InGaZnO<sub>4</sub> quenched into the amorphous state at 270 K ps⁻¹, O atom (bonded to 1 In, 1 Ga and 1 Zn; 3.73 Å from the defect) at interstitial H (charge +1; as a hydroxyl; nearest metals Ga at 2.4 Å, In at 2.6 Å, In at 2.8 Å, Zn at 2.9 Å and Ga at 3.1 Å); LAK on r2SCAN geometries (remark: such values missed their lab check; a learned potential made the glass); quadrupole coupling C_Q of ¹⁷O -3.41 MHz